Crystal, Space group, Case, Theory, Result
Sr6N2OF3, C2/m, -, r²SCAN, "near-Fermi-level density of states (DOS, window half-width ≈ 0.4 eV) 0.256 states/eV per atom"
SiGe, P3m1, "neutral Ge_{Si} defect, supercell of 36 atoms, under silicon-rich conditions", r²SCAN, ΔEf -0.05 eV
Ta5W3, P4/mmm, -, SevenNet-l3i5 (machine-learned potential), atomic volume 17.4 Å3/atom
Sc4AsTe3, I4/mmm, "(100) surface, 5.7 Å film", r²SCAN, WF 3.51 eV